MnSbSe2Cl [C2/m]; r²SCAN; density: 4.84 g/cm³; energy above competing phases: 15 meV/atom; cohesive energy: 3.23 eV/atom
orthorhombic Sr2Si; HSEsol; calculated least direct gap: 0.74 eV; calculated band gap with spin-orbit coupling: 0.74 eV; density: 3.48 g/cm³; energy above competing phases: -28 meV/atom